Compound; Space group; System; Method; Remark; Result
Hf2Ni3Cu3; R32, No. 155; lattice parameters set to Ti2Ni3Cu3 values; PBEsol; -; density of electronic states g(E) within roughly 0.2 eV on either side of the Fermi level 0.411 states/eV per atom
SrNiHgGa2; P4/mmm, No. 123; -; rSCAN; -; density of electronic states g(E) within roughly 0.2 eV on either side of the Fermi level 0.523 states/eV per atom
FeRu4In5; P4/mmm, No. 123; 7.5 GPa; AM05; -; "density of electronic states g(E) within roughly 0.2 eV on either side of the Fermi level 1.088 states/eV per atom; spin polarization near the Fermi level -26.89 %; highest spin magnetic moment among all atomic sites 1.961 μB"
PtCo4Ni3; Pmm2; -; HSE06; -; "density of electronic states g(E) within roughly 0.2 eV on either side of the Fermi level 0.335 states/eV per atom; spin polarization near the Fermi level -37.12 %; highest spin magnetic moment among all atomic sites 2.365 μB"
ZrSeTe; P63mc, No. 186; -; PBEsol; -; density of electronic states g(E) within roughly 0.2 eV on either side of the Fermi level 0.247 states/eV per atom
Ru2Rh3Ag3; Pmm2, No. 25; -; r²SCAN; -; "density of electronic states g(E) within roughly 0.2 eV on either side of the Fermi level 0.862 states/eV per atom; spin polarization near the Fermi level 1.79 %; highest spin magnetic moment among all atomic sites 1.641 μB"
CaAgCl6; R-3m, No. 166; lattice parameters set to BaAgCl6 values; HSE06; -; density of electronic states g(E) within roughly 0.2 eV on either side of the Fermi level 0.193 states/eV per atom
CuPt-ordered InAs0.5Sb0.5; -; -; r²SCAN; doubtful; density of electronic states g(E) within roughly 0.2 eV on either side of the Fermi level 0.026 states/eV per atom